First-principles data

GGA-PBEsol predicts that Pt8Cu3AgGa4 (Immm) has a volume per atom of 14 A^3/atom.
LAK gives HfTiTa2Si8 (P2) a density of electronic states g(E) within roughly 0.4 eV on either side of the Fermi level of 0.246 states/eV per atom.